First-principles data

Formula & Symmetry & measured & Functional & Bulk modulus B$_0$ [GPa] \\
\hline
MgIn11W12O48 & Amm2 & - & r²SCAN+U & 207 \\
orthorhombic C3 Hf1 Ti2 & Immm & - & DFT-PBEsol & 257 \\
tetragonal Si1 V1 Zr1 & I4/mmm & - & DFT-r2SCAN & 143 \\
Ba3Zn2In3 & Cmcm & - & r²SCAN+rVV10 & 32 \\
orthorhombic Nb4 O5 & Cmmm & - & DFT-r2SCAN & 229 \\
cubic Gd3 O12 Sb5 & I-43m & - & DFT-r2SCAN & 68 \\
rhombohedral Mo2 Nb1 Ti2 & R-3m & - & DFT-r2SCAN & 177 \\
hexagonal In2 Pt3 & P6$_3$/mmc & - & r²SCAN+rVV10 & 153 \\
rhombohedral Fe1 Mn2 O6 Ta1 & R3 & - & r²SCAN+U & 168 \\
tetragonal Bi1 Ni2 Y5 & I4/mcm & - & DFT-r2SCAN & 63 \\
Sr3CdO4 & Pm-3m & - & r²SCAN+rVV10 & 105 \\
rhombohedral Ca2 Mn2 Ni15 & R-3m & - & DFT-r2SCAN & 144 \\
hexagonal Ga4 Pd6 Sr1 & P-6m2 & - & r²SCAN+rVV10 & 135 \\
rhombohedral O3 Sb1 Zn1 & R3 & - & r²SCAN+rVV10 & 135 \\
monoclinic Cl4 Hg1 Mn1 & P2/m & - & r²SCAN+rVV10 & 24 \\
hexagonal Ca1 Te1 & P6$_3$/mmc & Ca1 Te1 (rocksalt, Fm-3m): bulk modulus = 41.8 GPa & r²SCAN+rVV10 & 42 \\
grattarolaite (Fe$_3$O$_3$(PO$_4$)) & R3m & - & r²SCAN+U & 155 \\
rhombohedral Br2 Pb3 Te2 & R-3m & - & r²SCAN+rVV10 & 25 \\
CaYSi2 & Amm2 & - & DFT-r2SCAN & 74 \\
hexagonal Au1 In1 Mg1 & P-62m & - & r²SCAN+rVV10 & 81 \\
BaPt3In2 & P6/mmm & - & DFT-r2SCAN & 111 \\
tetragonal F1 Ni1 O3 Sr2 & I4mm & - & DFT-r2SCAN & 115 \\
tetragonal Gd2 Pd1 Sb4 & P-4m2 & - & DFT-r2SCAN & 70 \\
monoclinic As2 Mo1 O7 & P2$_1$/c & - & r²SCAN+D4 & 28 \\
cubic Cu1 Ta24 W7 & Fm-3m & - & DFT-r2SCAN & 221 \\
monoclinic Fe1 Ni1 S4 & P2$_1$/c & - & DFT-r2SCAN & 116 \\
monoclinic In2 Se3 Th1 & P2$_1$/m & - & r²SCAN+rVV10 & 22 \\
tetragonal Ag2 B1 In1 S4 & I-4 & - & r²SCAN+rVV10 & 76 \\
rhombohedral C5 Hf8 & R-3m & - & DFT-r2SCAN & 178 \\
monoclinic As1 S2 & P2$_1$ & - & r²SCAN+rVV10 & 18 \\
Pd5GaAl2 & Cmmm & - & DFT-r2SCAN & 173 \\
tetragonal Cu2 Ge2 Ho1 & I4/mmm & - & DFT-r2SCAN & 114 \\